DFT results

Formula; System; Functional; Remark; Result
bare W(110); "reaction Si2Cl6 → Si2Cl5* + Cl* at a full inhibitor layer of (dimethylamino)trimethylsilane (bound by SiMe3(NMe2) → SiC5H14N* + ½ H2; 2.0 per nm²), 1.48 nm² cell, gas at 10 Pa"; transition-state theory on optB88-vdW//r2SCAN+rVV10; "not checked against measurements; from a constrained structure, not a true saddle; other bonds change too; the inhibitors move aside, over an unknown barrier; the rate leaves out the wait in a deeper state, so may be far too fast; the top is only an upper limit; the top may be a constrained point on the way into the layer; the top may be too high; with estimated vibrations"; log10 of the net rate per site in s⁻¹ at 550 °C, ignoring competing reactions -5.5
a-HfO2 slab with 6.7 surface OH per nm²; "reaction O-[C6H12BO2]* + Hf(NMe2)4 → O-Hf(NMe2)3* + [C6H12BO2]NMe2 (Hf(NMe2)4 = tetrakis(dimethylamido)hafnium) at a full inhibitor layer of pinacolborane (bound by HBpin + H* → BC6H12O2* + H2; 3.3 per nm²), supercell area 1.19 nm², p_gas = 10 Pa"; transition-state theory on optB88-vdW//r2SCAN+rVV10; "not checked against measurements; from a constrained structure, not a true saddle; one patch of a glass that a learned potential made; with estimated vibrations"; log10 of the rate constant from the adsorbed state in s⁻¹ at 250 °C -58.9
bare Ru(0001) slab; inhibitor layer of imidazole (bound by imidazole → C3H3N2* + ½ H2), 1.57 nm² of surface per supercell; rev-vdW-DF2//r2SCAN+rVV10; "r2SCAN+rVV10 missed its lab check on layers' densities and losses; this form may be reached only by further steps"; mean reaction energy of the molecules added between 0 and 0.6 per nm² -1.44 eV
bare Cu(111); "reaction Hf(OiPr)4 → C12H27HfO4* + H* (by C-H scission; Hf(OiPr)4 = tetraisopropoxohafnium) at a full inhibitor layer of aniline (bound by aniline → C6H6N* + ½ H2; 5.4 per nm²), less one molecule per cell,, 1.48 nm² cell, gas at 10 Pa"; transition-state theory on rev-vdW-DF2//r2SCAN+rVV10; "not checked against measurements; assumes that the H is carried off; with estimated vibrations"; "log10 of the net rate per site in s⁻¹ at 150 °C, ignoring competing reactions -16.0; log10 of the net rate per site in s⁻¹ at 250 °C, ignoring competing reactions -13.7; log10 of the net rate per site in s⁻¹ at 350 °C, ignoring competing reactions -12.0"
a-SiO2 slab with 4.1 surface OH per nm²; reaction O-H* + AlH3(NMe3) → O-AlH2(NMe3)* + H2 (AlH3(NMe3) = trihydrido(trimethylamine)aluminium), supercell area 1.45 nm², p_gas = 10 Pa; transition-state theory on rev-vdW-DF2//r2SCAN+rVV10; "this method missed its lab check on sticking probabilities; one patch of a glass that a learned potential made; the slab has a lower form"; "activation energy for reaction out of the adsorbed state from the Arrhenius equation at 250 °C 0.35 eV; log10 of the rate constant from the adsorbed state in s⁻¹ at 250 °C 8.4; log10 of the reverse rate constant in s⁻¹ at 250 °C -5.4; log10 of the reactive uptake coefficient at 250 °C 0.0"
clean TiN(100); "reaction C4H7O2* → C3H7* + CO2 at a full inhibitor layer of butanoic acid (bound by nPrCOOH → C4H7O2* + ½ H2; 5.6 per nm²), 1.78 nm² of surface per supercell"; transition-state theory on r2SCAN+rVV10; "this method missed its lab check on layers' densities and losses; a higher saddle may lie on the way; faster ways of decomposing weren't searched; the loss may only thin the layer; with estimated vibrations"; "log10 of the net rate per site in s⁻¹ at 150 °C, ignoring competing reactions -24.0; log10 of the net rate per site in s⁻¹ at 250 °C, ignoring competing reactions -16.9; log10 of the net rate per site in s⁻¹ at 350 °C, ignoring competing reactions -12.0; log10 of the net rate per site in s⁻¹ at 450 °C, ignoring competing reactions -8.5"
a-Al2O3 slab with 7.2 surface OH per nm²; "Mo(CO)6 adsorbed on a full inhibitor layer of octylphosphonic acid (bound by OctPO3H2 → OctPO3H2*; 4.5 per nm²), less one molecule per cell,, supercell area 1.11 nm², p_gas = 10 Pa"; transition-state theory on optB88-vdW//r2SCAN+rVV10; "not checked against measurements; one patch of a glass that a learned potential made; the reference layer relaxed to a lower form; the slab has a lower form; with estimated vibrations"; log10 of the equilibrium site occupancy (fraction of sites) by the intact molecule at 250 °C, neglecting reactions -5.3
bare Mo(110) slab; "reaction C4H10O3P* + H2 → BuPO3H2 + H* at a full inhibitor layer of butylphosphonic acid (bound by BuPO3H2 → PC4H10O3* + ½ H2; 5.9 per nm²), 1.54 nm² of surface per supercell"; rev-vdW-DF2//r2SCAN+rVV10; "r2SCAN+rVV10 missed its lab check on layers' densities and losses; other bonds change too"; "reaction energy from the separated reactants to the adsorbed products 1.11 eV; reaction energy including product desorption, relative to the separated reactants 0.74 eV; desorption energy of the gaseous by-product -0.37 eV"
Cu2O(100) with 5.6 bridging OH per nm² (a model of copper's native oxide), carrying the product of O-H* + Ru(EtCp)(NC4H4) → O-Ru(EtCp)* + pyrrole; reaction Ru(EtCp)* + H2 → RuH(EtCp)* + H* (with that H on an atom that held the fragment), 1.43 nm² cell; optB88-vdW//r2SCAN+rVV10; "not checked against measurements; the precursor's own reaction is doubtful"; reaction energy from the separated reactants to the adsorbed products 0.60 eV